According to DFT (r2SCAN), tetragonal NiLa2As2 (space group I4/mmm, tetragonal) has an enthalpy of formation of -1.16 eV atom⁻¹. According to DFT (r2SCAN), orthorhombic Zn3CaMgTe5 (space group Imm2, orthorhombic) has an enthalpy of formation of -0.84 eV atom⁻¹. At the PET-MAD-S 1.6 (machine-learned potential) level, In4GeBi2S (space group I-42m) shows an enthalpy of formation of -0.15 eV atom⁻¹. At the r2SCAN+rVV10 level, MgZrMn4 (space group F-43m) shows an enthalpy of formation of 0.24 eV atom⁻¹. According to r2SCAN+D3(BJ), hexagonal BiCu2Ca2As (space group P-6m2, hexagonal) has an enthalpy of formation of -0.71 eV atom⁻¹. According to DFT (LDA), orthorhombic ordered Ga0.2Al0.8N (space group Immm, orthorhombic) (remark: doubtful: it includes the strain energy of another functional's geometry) has an enthalpy of formation of -1.56 eV atom⁻¹. At the DFT (LDA) level, orthorhombic ordered Sn0.1Ge0.3Si0.6 (space group Imm2, orthorhombic) shows an enthalpy of formation of 0.05 eV atom⁻¹. According to DFT (r2SCAN), hexagonal CuPtLa2P2 (space group P-6m2, hexagonal) has an enthalpy of formation of -1.32 eV atom⁻¹. According to rVV10, Cd2Sn2S3Te (space group Amm2) has an enthalpy of formation of -0.38 eV atom⁻¹. According to RPA@r2SCAN, hexagonal ZrCaB4 (space group P6/mmm, hexagonal) has an enthalpy of formation of -0.61 eV atom⁻¹. At the DFT (LDA) level, chalcopyrite zinc tin arsenide (remark: doubtful: it includes the strain energy of another functional's geometry) shows an enthalpy of formation of -0.14 eV atom⁻¹. When it is measured, the formation enthalpy is -58.6 kJ/mol. According to PET-OMat-S (machine-learned potential), hexagonal Al3PdY3Si2 (space group P-62m, hexagonal) has an enthalpy of formation of -0.83 eV atom⁻¹. According to PET-OMat-S (machine-learned potential), SrPdSn2Si (space group I4mm) has an enthalpy of formation of -0.53 eV atom⁻¹. At the HSE06+D3(BJ) level, ZrSn2S5Se (space group P3m1) shows an enthalpy of formation of -0.96 eV atom⁻¹. At the OFR2 level, tetragonal GaNb2Hf2 (space group I4/mmm, tetragonal) shows an enthalpy of formation of -0.23 eV atom⁻¹. According to TM, tetragonal InTi2HfB (space group P4/mmm, tetragonal) has an enthalpy of formation of -0.43 eV atom⁻¹. At the DFT-PBEsol level, K2NaTiOF5 (space group I4mm) shows an enthalpy of formation of -3.06 eV atom⁻¹. At the DFT-PBEsol level, cubic TaTlSrBaO6 (space group F-43m, cubic) shows an enthalpy of formation of -2.46 eV atom⁻¹. At the PBEsol+D3 level, cubic In4AsBi3 (space group P-43m, cubic) (remark: doubtful: it includes the strain energy of another functional's geometry) shows an enthalpy of formation of 0.02 eV atom⁻¹. At the DFT (LDA) level, AgZr3 (space group P-6m2) shows an enthalpy of formation of 0.03 eV atom⁻¹. According to vdW-DF-cx, monoclinic SnSb2O6 (space group C2/c, monoclinic) (remark: doubtful: it includes the strain energy of another functional's geometry) has an enthalpy of formation of -1.31 eV atom⁻¹. According to optB88-vdW, rhombohedral SnMgAsSb (space group R3m, rhombohedral) has an enthalpy of formation of -0.26 eV atom⁻¹. According to vdW-DF-C09, rhombohedral CuSr (space group R-3m, rhombohedral) has an enthalpy of formation of -0.05 eV atom⁻¹. According to DFT-PBEsol, cubic CdAu2La (space group Fm-3m, cubic) has an enthalpy of formation of -0.64 eV atom⁻¹.